DFT results

TaNbO2N2 in C2/m by r2SCAN meta-GGA → phonon free energy at 50 K 71 meV per atom, phonon free energy at 100 K 70 meV per atom, phonon free energy at 200 K 61 meV per atom, phonon free energy at 298 K 45 meV per atom, phonon free energy at 600 K -39 meV per atom, phonon free energy at 1000 K -206 meV per atom